HgSO4 (space group Pmn21)
functional: r2SCANh
formation energy: -1.15 eV per atom
experimental value: formation enthalpy -704.2 kJ/mol (orthorhombic, 298 K)

CdTl3SbO5 (space group P1)
functional: r2SCAN+rVV10
formation energy: -1.17 eV per atom